{"formula": "the reaction SiFI3* → SiFI2* + I* on Si-terminated CoSi2(111)", "xc": "harmonic transition-state theory on RPBE//rev-vdW-DF2", "remark": "the reactant is unbound in this method, so this means little", "base-10 logarithm of the forward reaction rate constant in s⁻¹ at 200 °C": 7.3, "base-10 logarithm of the forward reaction rate constant in s⁻¹ at 300 °C": 8.4, "base-10 logarithm of the forward reaction rate constant in s⁻¹ at 400 °C": 9.1}